According to r²SCAN, a Ga atom (bonded to 4 O and 1 H; to 4 O without the defect; 1.80 Å from the defect) at interstitial H (charge -1; as H on metal; nearest metals Zn at 1.8 Å, Ga at 1.8 Å, In at 2.1 Å, In at 2.7 Å and Zn at 3.1 Å) in amorphous InGaZnO4 (remark: not checked against measurements; a learned potential made the glass; usually not the lowest form at this charge; without the cell's charged background, about 0.2 eV higher per unit of positive charge; with the core hole its sign may differ) has an initial-state gallium 1s core-electron binding energy minus its mean value in the film without defects of -0.16 eV and an initial-state contribution to the Ga 1s binding energy shift, referenced to the same atom with no defect present of -0.11 eV.